Task: estimate the DD-PBE0 on HSE06 geometries result for La on Hf's site next to N on O's site in monoclinic HfO2 (space group P21/c) (charge -1, spin 1/2, on the O site with 4 Hf at a mean 2.20 Å, about C1 symmetry, nucleus: Hf with 6 O at 2.04 to 2.32 Å and 1 N at 2.17 Å, 2.17 Å from the atom with the most spin) (remark: this charge is never the stable one).
Answer: Voronoi atomic spin population ρ -0.003 electrons

Q: What does PBEsol on HSE06 geometries give for a magnesium–tantalum defect pair (Mg_Hf–Ta_Hf) in HZO (HfZrO4) (space group Pc, monoclinic) (polar orthorhombic phase, Hf and Zr in alternate (001) planes, charge 0, spin 1/2, about C1 symmetry, nucleus: Ta with 7 O at 1.87 to 2.26 Å, part of the defect, 3.76 Å from the atom with the most spin)?
A: The Voronoi atomic spin population ρ is 0.000 electrons.

Task: estimate the PBEsol on HSE06 geometries result for Hf on Si's site next to O on N's site in β-Si3N4 (space group P63/m) (charge 0, spin 1/2, on the N site with 3 Si at a mean 1.73 Å, about Cs symmetry, nucleus: Si with 4 N at 1.68 to 1.76 Å, 2.95 Å from the atom with the most spin, mean of 2 alike) (remark: this charge is never the stable one).
Answer: Voronoi atomic spin population ρ 0.073 electrons

Task: estimate the PBEsol on HSE06 geometries result for a hafnium–copper defect pair (Hf_Si–Cu_i) in α-quartz silica (charge 0, spin 1/2, about C1 symmetry, nucleus: Cu with 2 O at 2.14 to 2.17 Å and 1 Hf at 2.61 Å, part of the defect and with the most spin) (remark: this charge is never the stable one).
Answer: Voronoi atomic spin population ρ 0.430 electrons